DFT (r2SCAN) run on cubic Fe1 Ti3 (#225) finished: net magnetic moment = 0.6 μB/atom
r2SCAN+rVV10 run on cubic Mg4 Se3 Te1 (#215) finished: net magnetic moment = 0.0 μB/atom
DFT (r2SCAN) run on CaAl2O4 (P21/c) finished: net magnetic moment = 0.0 μB/atom
hybrid DFT (HSE06) run on chalcopyrite-type CuPN2 finished: net magnetic moment = 0.0 μB/atom
DFT (r2SCAN) run on Ta2CrB2 (P4/mbm) finished: net magnetic moment = 0.0 μB/atom
r2SCAN+U run on orthorhombic O9 V4 (#62) (remark: the magnetic order is undecided) finished: net magnetic moment = 0.2 μB/atom
DFT (r2SCAN) run on hexagonal Ge1 Ho1 Li1 (#189) (remark: 4f moments left out) finished: net magnetic moment = 0.0 μB/atom
DFT (r2SCAN) run on trigonal Mg2 O8 P2 Sr1 (#147) finished: net magnetic moment = 0.0 μB/atom
DFT (r2SCAN) run on monoclinic Fe1 Mn1 Si2 (#4) finished: net magnetic moment = 0.8 μB/atom
hybrid DFT (HSE06) run on perovskite YScO3 finished: net magnetic moment = 0.0 μB/atom
DFT (r2SCAN) run on NbNiSi (Pnma) finished: net magnetic moment = 0.0 μB/atom
DFT (r2SCAN) run on tetragonal O6 Sr2 Ta1 Y1 (#87) finished: net magnetic moment = 0.0 μB/atom
r2SCANh run on NiCrTiS4 (Cm) finished: net magnetic moment = 0.0 μB/atom
r2SCAN+U run on hedenbergite (CaFeSi2O6) finished: net magnetic moment = 0.0 μB/atom
DFT (r2SCAN) run on CrSi2-type NbGe2 finished: net magnetic moment = 0.0 μB/atom
r2SCAN+rVV10 run on tetragonal La3 N5 P1 (#140) finished: net magnetic moment = 0.1 μB/atom
HSE06+D3 run on PbB2Se4 (I422) finished: net magnetic moment = 0.0 μB/atom
DFT (r2SCAN) run on orthorhombic La3 P1 Se2 (#71) finished: net magnetic moment = 0.0 μB/atom
optB86b-vdW run on tetragonal Nb5 Se2 (#139) finished: net magnetic moment = 0.0 μB/atom
DFT (r2SCAN) run on orthorhombic Hf1 O4 Sn1 (#65) finished: net magnetic moment = 0.0 μB/atom
r2SCAN+U run on monoclinic FePO4 (P21/c) finished: net magnetic moment = 0.0 μB/atom
DFT (r2SCAN) run on tetragonal Cr4 Si7 Zr4 (#139) finished: net magnetic moment = 0.0 μB/atom
DFT (r2SCAN) run on NbSe4 (P4/mcc) finished: net magnetic moment = 0.0 μB/atom
DFT (r2SCAN) run on La2IrB10 (Pbam) finished: net magnetic moment = 0.0 μB/atom